Simulation summary

| Compound | Space group | System | Theory | Result |
|---|---|---|---|---|
| orthorhombic Ag2GeO3(0 1 0) | P2_12_12_1 | top layer Ag, then O and AgGe | r²SCAN | outer atoms move out from slab middle (Ag) -0.57 Å |
| monoclinic Ga2Ge2O7(0 1 0) | P2_1/c | top layer O, then O and Ga | r²SCAN | outer atoms move out from slab middle (O) -0.06 Å |